{"compound": "Au2RbCs5Br4", "space_group": "C2", "method": "PBEsol", "Voigt–Reuss–Hill shear modulus [GPa]": 5.45, "E_VRH [GPa]": 14.15, "Γ-point frequency of the computational cell's topmost phonon branch [cm^-1]": 81.80, "E_mix (ref. Rb3AuBr2 and Cs3AuBr2, both Immm) [meV atom⁻¹]": 1.391, "νH": 0.298, "longitudinal sound speed in the polycrystalline material [km/s]": 2.054}
{"compound": "B4 magnesium selenide", "method": "HSE06", "calculated energy gap [eV]": 3.66, "expt.": "MgSe (zincblende, F-43m): band gap 4.0 eV"}